DFT results

Formula  Functional  Remark  Formation energy when neutral (from α-Sn, H2 gas and bcc W) [eV]
Sn_W–H_ad defect pair in a free-standing trigonal-prismatic (2H) WSe2 monolayer  DFT-HSE06  the same atoms are lower as another defect; not checked against measurements  4.85